First-principles data

Calculations on LaYAuZn (#99) with r²SCAN yield a volume per atom of 25 Å^3/atom.
With HISS+SOC, we obtain for Au6In (#123) (lattice fixed to that of Au6Ag) a density of states N(E) averaged over approximately EF ± 0.2 eV of 0.253 states/eV per atom.
Calculations on Ga2PbBr6 (#146) with vdW-DF2 yield a volume per atom of 37 Å^3/atom.
With PET-OMat-S (machine-learned potential), we obtain for InGa5P6 (#25) a compression modulus of 72 GPa.
With PBEsol, we obtain for TaPdNi2Ge2 (P4mm) an elastic tensor component C13 of 167.3 GPa, an elastic tensor component C33 of 291.8 GPa, an elastic tensor component C44 of 53.57 GPa, a maximum local spin moment of 0.112 Bohr magnetons, a polycrystalline Poisson's ratio ν (Hill average) of 0.364 and a longitudinal acoustic velocity (polycrystalline average) of 4.945 km/s.
Experiment gives In0.5Al0.5N (alloy, wurtzite, P63mc) an optical gap of 2.56 eV (film, sputtered on sapphire, degenerate n-type 10^20-10^21 cm-3, Burstein-Moss shifted). With HSE06, we obtain for ordered In0.5Al0.5N (#160) (+3% (10-10) biaxial strain) a calculated direct band gap of 1.538 eV.
Calculations on Ba3As2 (P-3m1) with LDA yield a volume per atom of 35 Å^3/atom.
With DD-r2SCANH, we obtain for LaLuV2O8 (#119) a calculated direct band gap of 5.559 eV.
Calculations on BaMgAg2In2 (P-3m1) with PET-MAD-S 1.6 (machine-learned potential) (remark: without LO-TO splitting) yield a highest Γ-point phonon frequency of 176 cm⁻¹.
Calculations on Ni2Al (#36) (at 10 GPa) with PBEsol yield a frequency of the lowest Γ-point optical mode (negative values denote imaginary frequencies) of 85.30 cm⁻¹.
With r²SCAN, we obtain for LuCuO2 (#166) a conduction-band effective mass of 0.68 mₑ.
With DSH, we obtain for BeZn4S3Se2 (#160) a calculated E_gap of 3.3 eV.
Calculations on Cu2SiSe3 (#36) with PBEsol yield a formation energy from the elements of -0.3 eV/atom.
Calculations on TaRuPtPd (#47) with PBEsol (remark: doubtful: differences from other cells or methods may come from unequal k-meshes, smearings or other settings; without LO-TO splitting) yield a highest Γ-point phonon frequency of 224 cm⁻¹.
With HSE06, we obtain for NaAg3ZrTe4 (#215) a calculated direct band gap of 2.760 eV, a harmonic mean of the directional hole effective masses of 0.515 mₑ, a shear modulus (VRH average) of 7.63 GPa, a Hill-averaged Young's modulus of 20.87 GPa, an elastic tensor component C11 of 41.63 GPa and an elastic tensor component C12 of 18.84 GPa.
Calculations on CaLa2YRu (P4/mmm) with PBEsol yield a density of states N(E) averaged over approximately EF ± 0.2 eV of 1.083 states/eV per atom, a shear modulus (VRH average) of 19.59 GPa, a Hill-averaged Young's modulus of 51.32 GPa, an elastic tensor component C11 of 77.87 GPa, an elastic tensor component C12 of 27.17 GPa and an elastic tensor component C13 of 29.14 GPa.